DFT results

## product complex of the gas-phase protolysis Al(CH3CH(CH3)O)(CH3)2 + HCOOH → Al(HCOO)(CH3)2 + CH3CH(CH3)OH, 2S+1 = 1
ωB97M-V//ωB97X-D3(BJ) results
remark: not checked against measurements
enthalpy at 298 K relative to the separated reactants: -154.7 kJ/mol

## intermediate in the gas-phase ligand metathesis TaBr5 + AlI3 → TaBr4I + AlBrI2, spin singlet, original and newly formed bonds coexisting
PBE0-D3(BJ)//ωB97X-D3(BJ) results
remark: not checked against measurements
enthalpy at 298 K relative to the separated reactants: -90.5 kJ/mol

## reactant complex of the gas-phase ligand exchange Cu(iPr-amd) + BH3 → CuH + BH2N(C(CH3)(NCH(CH3)2))(CH(CH3)2), singlet; iPr-amd: N,N'-diisopropylacetamidinate
ωB97M-V//ωB97X-D3(BJ) results
remark: not checked against measurements
enthalpy at 298 K relative to the separated reactants: -114.6 kJ/mol

## product complex of the gas-phase ligand exchange Cu(iPr-amd) + Zn(C2H5)2 → Cu(C2H5) + Zn(iPr-amd)(C2H5), singlet; iPr-amd: N,N'-diisopropylacetamidinate
PBE0-D3(BJ)//ωB97X-D3(BJ) results
remark: not checked against measurements
enthalpy at 298 K relative to the separated reactants: -188.4 kJ/mol

## product complex of the gas-phase silylation MoCp(CO)2(NO) + SiH4 → Mo(SiH3)(CO)2(NO) + CpH, 2S+1 = 1
PBE0-D3(BJ)//ωB97X-D3(BJ) results
remark: not checked against measurements
enthalpy at 298 K relative to the separated reactants: 100.0 kJ/mol

## product complex of the gas-phase ligand exchange Al(CH3CH(CH3)O)(CH3)2 + AlH3 → AlH(CH3CH(CH3)O)(CH3) + AlH2(CH3), 2S+1 = 1
ωB97M-V//ωB97X-D3(BJ) results
remark: not checked against measurements
enthalpy at 298 K relative to the separated reactants: -188.9 kJ/mol

## reactant complex of the gas-phase oxygen transfer Ru(chd)(CO)2 + N2O → RuO(chd)(CO)2 + N2, singlet; chd: 1,3-cyclohexadiene
r²SCAN-D4//ωB97X-D3(BJ) results
remark: not checked against measurements
enthalpy at 298 K relative to the separated reactants: -60.9 kJ/mol

## the reactant complex of the gas-phase protolysis RhF6 + N2H4 → Rh(NH2NH)F5 + HF, quartet
PBE0-D3(BJ)//ωB97X-D3(BJ) results
remark: not checked against measurements
enthalpy at 298 K relative to the separated reactants: -314.7 kJ/mol

## product complex of the gas-phase reaction Si(CH3)2(N(CH3)2)2 + SiH(OSiH3)3 → SiH(CH3)2(N(CH3)2) + Si(OSiH3)3(N(CH3)2), singlet; second reactant: a molecular model of a hydride; surface modeled: silica
ωB97M-V//ωB97X-D3(BJ) results
remark: not checked against measurements
enthalpy at 298 K relative to the separated reactants: -35.8 kJ/mol

## pre-reaction complex of the gas-phase oxidative addition Pt(CH3)2 + NH3 → PtH(CH3)2(NH2), 2S+1 = 1
PW6B95-D3(BJ)//ωB97X-D3(BJ) results
remark: not checked against measurements
enthalpy at 298 K relative to the separated reactants: -84.6 kJ/mol

## product-side complex on the gas-phase ligand-exchange pathway from VOCl3 + AlH3 to VH(O)Cl2 + AlH2Cl, 2S+1 = 1
r²SCAN-D4//ωB97X-D3(BJ) results
remark: not checked against measurements
enthalpy at 298 K relative to the separated reactants: -151.6 kJ/mol

## the reactant complex of the gas-phase reaction CH3C(O)OH + Si(NH2)4 → NH3 + Si(NH2)3(OC(O)(CH3)), singlet; second reactant: a molecular model of an amino group; surface modeled: silicon nitride
PW6B95-D3(BJ)//ωB97X-D3(BJ) results
remark: not checked against measurements
enthalpy at 298 K relative to the separated reactants: -42.9 kJ/mol

## intermediate of the gas-phase silylation Rh(C2H4)2(acac) + SiH4 → Rh(C2H4)2(SiH3) + Hacac, singlet, whose only reacting bonds are the old Rh-O and the new Rh-Si; Hacac: acetylacetone (enol), acac: acetylacetonate
ωB97M-V//ωB97X-D3(BJ) results
remark: not checked against measurements
enthalpy at 298 K relative to the separated reactants: 0.4 kJ/mol

## product complex of the gas-phase reaction Al(CH3CH(CH3)O)(CH3)2 + SiH(OSiH3)3 → AlH(CH3CH(CH3)O)(CH3) + Si(CH3)(OSiH3)3, singlet; second reactant: a molecular model of a hydride; surface modeled: silica
PBE0-D3(BJ)//ωB97X-D3(BJ) results
remark: not checked against measurements
enthalpy at 298 K relative to the separated reactants: -113.7 kJ/mol

## reactant complex of the gas-phase ligand exchange MoO2Cl2 + Al(N(CH3)2)3 → MoO2(N(CH3)2)Cl + Al(N(CH3)2)2Cl, 2S+1 = 1
PW6B95-D3(BJ)//ωB97X-D3(BJ) results
remark: not checked against measurements
enthalpy at 298 K relative to the separated reactants: -134.2 kJ/mol

## reactant complex of the gas-phase reaction Hf(CH3O)3Cp + SiH3NHSiH3 → Hf(N(SiH3)2)(CH3O)3 + CpH, singlet; second reactant: a molecular model of an imide bridge; surface modeled: silicon nitride
PW6B95-D3(BJ)//ωB97X-D3(BJ) results
remark: not checked against measurements
enthalpy at 298 K relative to the separated reactants: -31.2 kJ/mol